| Crystal | Space group | System | Theory | Remark | Result |
|---|---|---|---|---|---|
| Ba2Ru2AsPF2 | Imma | +4.5% shear strain between [100] and [001] | vdW-DF3-opt2 | - | energy relative to the unstrained structure 4.978 meV per atom; stress in shear 1.776 GPa |
| CoNi$_2$Cu$_3$Al$_6$ | Pm | +3% biaxial strain in the (001) plane | PET-OMat-S (machine-learned potential) | - | energy relative to the unstrained structure 12.44 meV per atom; average in-plane normal stress (+ tensile, − compressive) 5.308 GPa |
| VMnPt4Al2 | P4mm | +0.75% shear strain between [100] and [001] | PET-OMat-S (machine-learned potential) | - | energy relative to the unstrained structure 0.214 meV per atom; stress in shear 0.600 GPa |
| Sc3In2N5 | Immm | -1.5% biaxial strain in the (100) plane | r²SCAN | - | energy relative to the unstrained structure 7.577 meV per atom; average in-plane normal stress (+ tensile, − compressive) -6.952 GPa |
| fcc Ag | - | +1.5% biaxial strain in the (111) plane | MS-PBEl | doubtful: the k-mesh, or the interpolation on it, may be too coarse | energy relative to the unstrained structure 3.576 meV per atom; average in-plane normal stress (+ tensile, − compressive) 2.377 GPa |
| FeCoPd$_4$Ni$_5$ | Cm | +1.5% biaxial strain in the (001) plane | SevenNet-0 (machine-learned potential) | - | energy relative to the unstrained structure 2.703 meV per atom; average in-plane normal stress (+ tensile, − compressive) 2.028 GPa |
| Sn2Ge5Se3Te4 | Cm | +1% biaxial strain in the (100) plane | GGA-PBEsol | - | energy relative to the unstrained structure 1.595 meV per atom; average in-plane normal stress (+ tensile, − compressive) 1.012 GPa |
| Hf$_3$ZrPd$_4$Ge$_4$ | Pm | +0.5% biaxial strain in the (001) plane | r²SCAN | - | energy relative to the unstrained structure 0.744 meV per atom; average in-plane normal stress (+ tensile, − compressive) 1.404 GPa |
| CdBr$_2$ | - | nanosheet, +1% uniaxial strain in its plane, at right angles to a shortest lattice vector | GGA-PBEsol | - | energy relative to the unstrained structure 0.294 meV per atom; σ$_{2D}$ (uniaxial, tensile positive) 0.253 N/m |
| SrNiGe$_2$ | Cmcm | +1.2% biaxial strain in the (010) plane | PET-OMat-S (machine-learned potential) | - | energy relative to the unstrained structure 2.051 meV per atom; average in-plane normal stress (+ tensile, − compressive) 1.340 GPa |
| ordered Ga$_{0.8}$Al$_{0.2}$As | I$\bar{4}$ | +1.5% biaxial strain in the (001) plane | GFN1-xTB (tight binding) | - | energy relative to the unstrained structure 2.441 meV per atom; average in-plane normal stress (+ tensile, − compressive) 1.109 GPa |
| SnGe$_4$Se$_3$Te$_2$ | I4mm | +1% biaxial strain in the (110) plane | MACE-MPA-0 (machine-learned potential) | - | energy relative to the unstrained structure 1.691 meV per atom; average in-plane normal stress (+ tensile, − compressive) 1.005 GPa |
| TaIrCo$_4$ | F$\bar{4}$3m | +0.75% biaxial strain in the (001) plane | GGA-PBEsol | - | energy relative to the unstrained structure 1.599 meV per atom; average in-plane normal stress (+ tensile, − compressive) 3.069 GPa |
| ordered Bi$_2$Se$_{1.5}$Te$_{1.5}$ | R3m | +1.6% uniaxial strain along [11-20] | rev-vdW-DF2 | - | energy relative to the unstrained structure 1.293 meV per atom; tension-positive uniaxial stress 0.815 GPa |
| Hf$_4$NbC$_4$ | I4/m | -3% biaxial strain in the (001) plane | PET-MAD-S 1.6 (machine-learned potential) | - | energy relative to the unstrained structure 38.35 meV per atom; average in-plane normal stress (+ tensile, − compressive) -16.39 GPa |
| tetragonal tungsten bronze K$_2$LaNb$_5$O$_{15}$ | P4/mbm | -2.4% biaxial strain in the (001) plane | r²SCAN | - | energy relative to the unstrained structure 18.11 meV per atom; average in-plane normal stress (+ tensile, − compressive) -9.223 GPa |
| Hg2Cd4SeSTe4 | C222 | (001) in-plane biaxial strain of +0.5% | Stillinger-Weber (force field) | - | energy relative to the unstrained structure 0.333 meV per atom; average in-plane normal stress (+ tensile, − compressive) 0.342 GPa |
| C$_{14}$H$_{14}$N$_4$O$_6$ | P$\bar{1}$ | +2.4% uniaxial strain along [010] | rVV10 | - | energy relative to the unstrained structure 0.288 meV per atom; tension-positive uniaxial stress 0.425 GPa |
| Mn$_5$In | Cmmm | -1% uniaxial strain along [010] | MACE-MPA-0 (machine-learned potential) | - | energy relative to the unstrained structure 0.343 meV per atom; tension-positive uniaxial stress -0.799 GPa |
| FeCoB2 | Amm2 | +3% biaxial strain in the (100) plane, other dimensions held | PET-OMat-S (machine-learned potential) | - | energy relative to the unstrained structure 24.74 meV per atom; average in-plane normal stress (+ tensile, − compressive) 15.57 GPa |
| pseudowollastonite-type SrSiO$_3$ | - | +2.4% uniaxial strain along [010], other dimensions held | GGA-PBEsol | - | energy relative to the unstrained structure 2.492 meV per atom; tension-positive uniaxial stress 2.522 GPa |
| B2 MnPd | - | +2.4% biaxial strain in the (001) plane | WC | not the ground state; doubtful | energy relative to the unstrained structure -2.828 meV per atom |
| Ag$_2$Al | Cmmm | -1% uniaxial strain along [010] | SevenNet-l3i5 (machine-learned potential) | - | energy relative to the unstrained structure 0.213 meV per atom; tension-positive uniaxial stress -0.394 GPa |
| W$_3$Co$_2$Al$_3$ | P$\bar{6}$2m | +2.4% biaxial strain in the (11-20) plane | EAM (force field) | doubtful: the cells may differ in a second way, such as a distortion that only some of them made, so their differences needn't come from the stated change | energy relative to the unstrained structure -70.70 meV per atom; average in-plane normal stress (+ tensile, − compressive) 4.602 GPa |